Simulation summary

Q: What does WC give for SnSi5C2Ge4 (space group Pm) (-1.5% biaxial strain in the (001) plane, other dimensions held) (remark: doubtful)?
A: The DOS within ~0.4 eV of EF is 0.203 states/eV per atom.

Task: estimate the TPSS result for ordered Ta0.5Nb0.5O2 (space group Pmmm) (+1% uniaxial strain along [010]).
Answer: DOS within ~0.4 eV of EF 0.403 states/eV per atom

Task: estimate the DFT-PBEsol result for ScAlSi (space group P-6m2).
Answer: DOS within ~0.4 eV of EF 0.277 states/eV per atom

Task: estimate the MS2 result for Ti3TaSi8 (space group C222).
Answer: DOS within ~0.4 eV of EF 0.263 states/eV per atom

Task: estimate the DFT-PBE result for CsLaP2O7 (space group P4/mmm).
Answer: DOS within ~0.4 eV of EF 0.072 states/eV per atom

Q: What does DFT-PBEsol give for Sn2Si4C5Ge (space group Pm) (+1.2% uniaxial strain along [100])?
A: The DOS within ~0.4 eV of EF is 0.096 states/eV per atom, the E_strain is 1.125 meV/atom and the uniaxial stress (tension positive) is 2.293 GPa.

Task: estimate the DFT-PBEsol result for RhCo (space group R-3m).
Answer: DOS within ~0.4 eV of EF 1.449 states/eV per atom, spin polarization ratio near the Fermi energy -18.87 % and largest single-site spin moment (m_max) 1.698 μ_B

Q: What does DFT-PBE give for YHfZr2 (space group P3m1)?
A: The DOS within ~0.4 eV of EF is 1.136 states/eV per atom.

Q: What does DFT-PBE give for VMo2N3 (space group P-3m1)?
A: The DOS within ~0.4 eV of EF is 0.490 states/eV per atom and the ΔE relative to the P-6m2 configuration is -11.74 meV/atom.

Q: What does DFT-PBE give for CoNi7Si4 (space group P-3m1) (at 20 GPa)?
A: The DOS within ~0.4 eV of EF is 0.523 states/eV per atom.

Q: What does DFT-PBEsol give for RhPtCo3Al10 (space group Pm) (+0.75% biaxial strain in the (001) plane)?
A: The DOS within ~0.4 eV of EF is 0.427 states/eV per atom, the E_strain is 1.298 meV/atom and the average in-plane stress (tensile positive) is 1.742 GPa.

Q: What does DFT-PBE give for PbGe11 (space group P3m1)?
A: The DOS within ~0.4 eV of EF is 0.125 states/eV per atom.

Task: estimate the DFT-PBE result for MoC (space group P63/mmc) (on the lattice of MoN).
Answer: DOS within ~0.4 eV of EF 0.343 states/eV per atom

Task: estimate the DFT-PBEsol result for Zr4Nb2C3N3 (space group P3m1).
Answer: DOS within ~0.4 eV of EF 0.300 states/eV per atom and E_rel (reference: P-3m1 ordering, 33% unlike pairs) 0.795 meV/atom

Task: estimate the WC result for indium (In) (space group C2/m).
Answer: DOS within ~0.4 eV of EF 0.472 states/eV per atom

Q: What does DFT-PBEsol give for Au2PdSn3 (space group P-3m1)?
A: The DOS within ~0.4 eV of EF is 0.386 states/eV per atom.

Task: estimate the r²SCAN+rVV10 result for PdCo3Si8 (space group Cmmm).
Answer: DOS within ~0.4 eV of EF 0.238 states/eV per atom

Q: What does r²SCAN+rVV10 give for Sb2Sr2CaFe2O8 (space group I4/mmm)?
A: The DOS within ~0.4 eV of EF is 0.232 states/eV per atom, the spin polarization ratio near the Fermi energy is -37.70 % and the largest single-site spin moment (m_max) is 3.006 μ_B.

Task: estimate the DFT (r2SCAN) result for Ti3Mo3C2P4 (space group P-3m1).
Answer: DOS within ~0.4 eV of EF 0.397 states/eV per atom

Task: estimate the DFT-PBEsol result for gamma-nickel (spins ferromagnetic) (remark: doubtful: the average over energy may be far from the value at the Fermi level itself, and can even change the other way).
Answer: DOS within ~0.4 eV of EF 1.513 states/eV per atom and spin polarization ratio near the Fermi energy -67.44 %

Task: estimate the DFT-PBEsol result for Co6TiSiGe5 (space group P6mm) (at 5 GPa).
Answer: DOS within ~0.4 eV of EF 0.748 states/eV per atom, spin polarization ratio near the Fermi energy -0.58 % and largest single-site spin moment (m_max) 0.164 μ_B

Task: estimate the LDA (VWN) result for NbMoS3Se (space group P3m1) (at 3 GPa).
Answer: DOS within ~0.4 eV of EF 0.362 states/eV per atom

Task: estimate the vdW-DF-cx result for Tl2Pb2CuO6 (space group I4/mmm).
Answer: DOS within ~0.4 eV of EF 0.095 states/eV per atom

Q: What does DFT (r2SCAN) give for MoSn3S8 (space group R-3m) (+1.2% biaxial strain in the (0001) plane)?
A: The DOS within ~0.4 eV of EF is 0.449 states/eV per atom, the E_strain is 1.733 meV/atom and the average in-plane stress (tensile positive) is 1.003 GPa.